DFT results

Ge6SSeTe4 (space group P3m1, #156), Cl_S center, 1 of 4 replaced; TM (remark: doubtful: it includes the strain energy of another functional's geometry); substitution energy E_sub: 0.05 eV
AgFeS2O8 (space group C2/m, #12), Mn_Fe center, 1 of 4 replaced; r2SCAN (remark: not the ground state); substitution energy E_sub: -0.86 eV
hexagonal TiB2, Se_B center, 1 of 16 replaced; PET-OMat-S (machine-learned potential); substitution energy E_sub: 5.82 eV
InAlSb2 (space group Pm, #6), Ga_In center (site 3 of 3), 1 of 12 replaced; PET-OMAD-S+D3(BJ) (machine-learned potential); substitution energy E_sub: -0.13 eV
Ru3Sn7 (space group Im-3m), Cd substituting for Ru, 1 in 12; MACE-MPA-0 (machine-learned potential); substitution energy E_sub: 1.53 eV
Sn3Ge13 (space group Cm, #8), Tl_Sn center (site 3 of 3), 1 of 6 replaced; r2SCAN; substitution energy E_sub: 1.01 eV
Ga7N2P3As2 (space group P1), O substituting for N (site 2 of 2), 1 in 4; optPBE-vdW; substitution energy E_sub: -2.09 eV
TaB2 (space group P-3m1, #164), Cu_Ta center, 1 of 18 replaced; optB88-vdW (remark: doubtful: it includes the strain energy of another functional's geometry); substitution energy E_sub: 2.04 eV